{"formula": "Si(100)-(2×1), with one F on each dimer atom", "case": "etch step (*Si)2(*SiF)SiF + H2O(g) → (*Si)2SiF(OH) + *SiHF (H2O breaking the Si-Si dimer bond), 1.18 nm² cell", "xc": "r2SCAN+rVV10", "Δμz per cell (TS − initial surface, z pointing out of the surface) [e Å]": 0.57, "Hirshfeld (stockholder) charge of the reacting oxygen atom in the activated complex [e]": -0.12, "Hirshfeld (stockholder) charge of the reacting hydrogen atom in the activated complex [e]": 0.13, "change in surface-normal dipole per cell with products adsorbed vs. the pre-reaction surface (outward positive) [e Å]": 0.34}